Computed values

Formula & Space group & System & Functional & Result \\
\hline
VO (vanadium monoxide) & P4/nmm, no. 129 & (100) surface plane, 7.0 Å film & r²SCAN & nearest-neighbor distance averaged over all atoms 1.954 angstrom; film thickness (nucleus to nucleus) 5.767 angstrom; minimum distance between any two atoms 1.850 angstrom \\
Al2CrV3C2(11-20) surface & P3m1, no. 156 & 4.3 Å film & GGA-PBEsol & nearest-neighbor distance averaged over all atoms 2.079 angstrom; film thickness (nucleus to nucleus) 2.930 angstrom; minimum distance between any two atoms 1.879 angstrom \\
Sn2RuLa5(010) surface & Pbam, no. 55 & 18.7 Å film & r²SCAN & nearest-neighbor distance averaged over all atoms 2.989 angstrom; film thickness (nucleus to nucleus) 17.34 angstrom; minimum distance between any two atoms 2.586 angstrom \\
Bi2Sb2STe5 & P2/m, no. 10 & 2D sheet, 2 layers & HSE06+D3 & nearest-neighbor distance averaged over all atoms 2.992 angstrom; geometric thickness (center to center of the outermost atoms) 17.67 angstrom; average layer-to-layer distance 10.25 angstrom \\
ZnSb2(001) surface & P2_1/c, no. 14 & 8.6 Å film & HSE & nearest-neighbor distance averaged over all atoms 2.624 angstrom; film thickness (nucleus to nucleus) 7.545 angstrom; minimum distance between any two atoms 2.571 angstrom \\
Rh2KP2(101) surface & I4/mmm, no. 139 & 11.1 Å film & r²SCAN & nearest-neighbor distance averaged over all atoms 2.503 angstrom; film thickness (nucleus to nucleus) 10.24 angstrom; minimum distance between any two atoms 2.244 angstrom \\
Bi2AuPd3Sb6(0001) surface & R-3, no. 148 & 7.4 Å film & r²SCAN & nearest-neighbor distance averaged over all atoms 2.747 angstrom; film thickness (nucleus to nucleus) 7.328 angstrom; minimum distance between any two atoms 2.684 angstrom \\
ZnTa2O6 (zinc tantalate) & Imm2, no. 44 & (100) surface plane, 11.3 Å film & HSE & nearest-neighbor distance averaged over all atoms 1.859 angstrom; film thickness (nucleus to nucleus) 10.66 angstrom; minimum distance between any two atoms 1.814 angstrom \\